First-principles data

Ca3AlGa2Si2NbO14 [C2], -0.5% axial strain in the [100] direction / r²SCAN / lowest optical phonon at the zone centre (negative if imaginary): 57.31 cm⁻¹ / mean electronic relative permittivity: 3.291 / long-wavelength refractive index (mean over directions): 1.814